Calculated properties

With DFT (PBE), we obtain for AgAl in Pmmn, orthorhombic ((010) biaxial strain, ε∥ = +2.4%, ε⊥ = 0) a softest optical mode frequency at q = 0 (negative if unstable) of 83.25 cm⁻¹.
With MACE-MPA-0 (machine-learned potential), we obtain for MoPtNi in Imm2, orthorhombic a softest optical mode frequency at q = 0 (negative if unstable) of 124.8 cm⁻¹.
With DFT-LDA, we obtain for fluorite-type CoSi2 (shear strain of +4.5% between the [001] and [110] directions) a softest optical mode frequency at q = 0 (negative if unstable) of 330.7 cm⁻¹.
With DFT (PBE), we obtain for HfSnO4 in Cmmm, orthorhombic (-0.5% axial strain in the [001] direction) a softest optical mode frequency at q = 0 (negative if unstable) of 117.9 cm⁻¹.
Calculations on SnGe2Si3N8 in Pm, monoclinic (-1.2% (010) biaxial strain) with DFT (PBE) yield a softest optical mode frequency at q = 0 (negative if unstable) of 91.12 cm⁻¹, a one-third of the trace of the high-frequency dielectric tensor of 5.030 and a n_avg (long-wavelength limit, mean over directions) of 2.243.
With MACE-MPA-0 (machine-learned potential), we obtain for NbWAl10 in P312 a softest optical mode frequency at q = 0 (negative if unstable) of 112.7 cm⁻¹.
With DFT (PBEsol), we obtain for wurtzite MgO (+2.4% axial strain in the [0001] direction) a softest optical mode frequency at q = 0 (negative if unstable) of 179.1 cm⁻¹.
Calculations on PbZrO2Se in P4/mmm, tetragonal (at 2.5 gigapascals) with DFT (PBEsol) yield a softest optical mode frequency at q = 0 (negative if unstable) of -201.6 cm⁻¹.
Calculations on Pd2GeSi in P21/m, monoclinic with MACE-MPA-0 (machine-learned potential) yield a softest optical mode frequency at q = 0 (negative if unstable) of 81.34 cm⁻¹.
Calculations on wurtzite BP in P63mc (-0.5% biaxial strain in the (0001) plane) with PET-OMat-S (machine-learned potential) yield a softest optical mode frequency at q = 0 (negative if unstable) of 213.5 cm⁻¹.
With r2SCAN meta-GGA, we obtain for WZ InP a softest optical mode frequency at q = 0 (negative if unstable) of 54.17 cm⁻¹.
Calculations on GaAl2Sb3 in P3m1, trigonal (at 1 gigapascals) with PET-OMat-S (machine-learned potential) yield a softest optical mode frequency at q = 0 (negative if unstable) of 42.32 cm⁻¹.
With DFT-LDA, we obtain for CsS2 in I4/mmm, tetragonal a softest optical mode frequency at q = 0 (negative if unstable) of 117.1 cm⁻¹.
Calculations on wurtzite MgTe in P63mc, hexagonal ((0001) biaxial strain, ε∥ = +2%, ε⊥ = 0) with DFT (PBE) yield a softest optical mode frequency at q = 0 (negative if unstable) of 42.27 cm⁻¹ and a one-third of the trace of the high-frequency dielectric tensor of 5.487.
Calculations on MgZn2SSe2 in P3m1 with r2SCAN meta-GGA yield a softest optical mode frequency at q = 0 (negative if unstable) of 49.39 cm⁻¹, a one-third of the trace of the high-frequency dielectric tensor of 5.379, a n_avg (long-wavelength limit, mean over directions) of 2.319 and an optical birefringence (extraordinary minus ordinary) of -0.068.
With PET-OMAD-S+D3(BJ) (machine-learned potential), we obtain for InGaS2 in P63mc (on the lattice of InGaSe2) a softest optical mode frequency at q = 0 (negative if unstable) of 15.25 cm⁻¹.
Calculations on tausonite (SrTiO3) (+1% axial strain in the [001] direction) with PET-OMAD-S (machine-learned potential) yield a softest optical mode frequency at q = 0 (negative if unstable) of -130.2 cm⁻¹.
With PET-OMat-S (machine-learned potential), we obtain for CeLaCu4 in F-43m, cubic a softest optical mode frequency at q = 0 (negative if unstable) of 79.67 cm⁻¹.
With SevenNet-l3i5 (machine-learned potential), we obtain for Bi2ScFeO6 in R3, rhombohedral a softest optical mode frequency at q = 0 (negative if unstable) of 79.11 cm⁻¹.
With SevenNet-l3i5 (machine-learned potential), we obtain for ScAlN2O8 in C2, monoclinic a softest optical mode frequency at q = 0 (negative if unstable) of 107.0 cm⁻¹.
With MACE-MPA-0 (machine-learned potential), we obtain for 2H delafossite CuInO2 a softest optical mode frequency at q = 0 (negative if unstable) of 32.99 cm⁻¹.
With DFT (PBEsol), we obtain for Al2AsSb in R3m, rhombohedral (-1.5% axial strain in the [0001] direction) a softest optical mode frequency at q = 0 (negative if unstable) of 54.04 cm⁻¹.
With r2SCAN+D3(BJ), we obtain for corundum-type In2O3 in R-3c (+1.5% shear strain between [1-100] and [0001]) a softest optical mode frequency at q = 0 (negative if unstable) of 128.6 cm⁻¹, a one-third of the trace of the high-frequency dielectric tensor of 4.444 and a n_avg (long-wavelength limit, mean over directions) of 2.108. In experiments on unstrained In2O3 (Ia-3), the electronic permittivity is 4.08 (single crystal) and the refractive index is 1.95 (at 1250 nm).
With DFT (PBEsol), we obtain for SiGe3C4 in P-43m, cubic (+2% axial strain in the [001] direction) a softest optical mode frequency at q = 0 (negative if unstable) of 209.2 cm⁻¹, a one-third of the trace of the high-frequency dielectric tensor of 7.851 and a n_avg (long-wavelength limit, mean over directions) of 2.802.